First-principles data

h-boron nitride (#194), ε = +2% along [1-100], all other strain components zero
functional: rev-vdW-DF2
average nearest-neighbor distance: 1.459 Å
shortest center-to-vertex distance in the B coordination polyhedron: 1.459 Å
distance from B to its farthest first-shell neighbor: 1.473 Å

GaIn<sub>3</sub>As<sub>4</sub> (#160), ε = +3.6% along [0001], all other strain components zero
functional: DFT (PBE)
average nearest-neighbor distance: 2.638 Å
shortest center-to-vertex distance in the Ga coordination polyhedron: 2.550 Å
distance from Ga to its farthest first-shell neighbor: 2.612 Å

germania (GeO<sub>2</sub>) (#198)
functional: DFT-LDA
remark: doubtful
average nearest-neighbor distance: 1.740 Å
length of lattice vector a: 7.141 Å
average Ge-site bond length (4 nearest neighbors): 1.748 Å

cesium bromide (CsBr) (#225), cell parameters taken from CsCl
functional: DFT (PBEsol)
average nearest-neighbor distance: 3.451 Å
average Br-site bond length (6 nearest neighbors): 3.451 Å

GaBNP (Cm), on the lattice of AlBNP
functional: DFT (PBEsol)
average nearest-neighbor distance: 1.785 Å
mean distance between the Ga site and its first-shell neighbors: 1.951 Å

Ga<sub>4</sub>Se<sub>3</sub>Te<sub>3</sub> (#5), cell parameters taken from Sc<sub>4</sub>Se<sub>3</sub>Te<sub>3</sub>
functional: DFT (PBEsol)
average nearest-neighbor distance: 2.558 Å
average Ga-site bond length (6 nearest neighbors): 2.735 Å

alpha-bismuth monoiodide, +2.4% shear deformation between [010] and [100]
functional: r2SCAN+D3(BJ)
average nearest-neighbor distance: 3.076 Å
shortest center-to-vertex distance in the Bi coordination polyhedron: 3.023 Å
distance from Bi to its farthest first-shell neighbor: 3.131 Å

titanium dioxide (TiO<sub>2</sub>) (#62), +2.25% shear deformation between [100] and [010]
functional: DFT (PBEsol)
average nearest-neighbor distance: 1.823 Å
shortest center-to-vertex distance in the Ti coordination polyhedron: 1.770 Å
distance from Ti to its farthest first-shell neighbor: 1.980 Å

Co<sub>2</sub>RuTa (#123), +1.8% shear deformation between [110] and [001]
functional: DFT (PBE)
average nearest-neighbor distance: 2.619 Å
shortest center-to-vertex distance in the Ru coordination polyhedron: 2.619 Å
distance from Ru to its farthest first-shell neighbor: 2.652 Å

ZrHfC<sub>2</sub> (#123), ε = -3.6% along [001], all other strain components zero
functional: DFT (PBEsol)
average nearest-neighbor distance: 2.236 Å
shortest center-to-vertex distance in the Zr coordination polyhedron: 2.236 Å
distance from Zr to its farthest first-shell neighbor: 2.319 Å

lead(II) sulfide (PbS), two-dimensional structure
functional: DFT (PBE)
average nearest-neighbor distance: 2.692 Å
thickness t measured between outermost atomic centres: 2.813 Å
length of lattice vector a: 4.245 Å
average Pb-site bond length (3 nearest neighbors): 2.900 Å

Al<sub>2</sub>ScYO<sub>6</sub> (#164), ε<sub>biax</sub> = +2.4% in the (10-10) plane, all other strains zero
functional: r2SCAN meta-GGA
average nearest-neighbor distance: 1.950 Å
shortest center-to-vertex distance in the Y coordination polyhedron: 2.250 Å
distance from Y to its farthest first-shell neighbor: 2.262 Å

CdZnI4, sheet
functional: DFT (PBE)
average nearest-neighbor distance: 2.913 Å
thickness t measured between outermost atomic centres: 3.386 Å
length of lattice vector a: 4.210 Å
cell length b: 7.322 Å
average I-site bond length (3 nearest neighbors): 2.955 Å

cuprite (copper(I) oxide), ε<sub>biax</sub> = +4.5% in the (001) plane, all other strains zero
functional: DFT (PBE)
average nearest-neighbor distance: 1.922 Å
shortest center-to-vertex distance in the Cu coordination polyhedron: 1.922 Å
distance from Cu to its farthest first-shell neighbor: 1.922 Å

niobium ditelluride (NbTe<sub>2</sub>), two-dimensional structure, +1.2% in-plane biaxial strain
functional: DFT (PBE)
average nearest-neighbor distance: 2.829 Å
thickness t measured between outermost atomic centres: 3.653 Å
shortest center-to-vertex distance in the Nb coordination polyhedron: 2.829 Å
distance from Nb to its farthest first-shell neighbor: 2.829 Å

Mg2Sn2As3 (R3m), -3% biaxial strain in the (10-10) plane, other dimensions held
functional: DFT (PBE)
average nearest-neighbor distance: 2.712 Å
shortest center-to-vertex distance in the Mg coordination polyhedron: 2.624 Å
distance from Mg to its farthest first-shell neighbor: 2.888 Å